DFT results

formula  case  method  SiCl3 restoring force (t = 20.59 fs) [eV/Å]  SiCl3 restoring force (t = 44.79 fs) [eV/Å]  SiCl3 restoring force (t = 73.39 fs) [eV/Å]  SiCl3 restoring force (t = 112.99 fs) [eV/Å]  SiCl3 restoring force (t = 189.99 fs) [eV/Å]
HCl-modified H:Si(100)-(2×1) (3.4 added HCl/nm², originally one H per dimer atom)  recoil ejection of SiCl3 from the surface, SiCl3 group with 1 Si–Si back-bond and its Si at 1.19 Å below the outermost atom, launched as a whole with 4.373 eV along the outward normal, 1.18 nm² surface cell, T = 0 K, single trajectory  r2SCAN molecular dynamics  1.95  2.10  2.11  1.77  0.26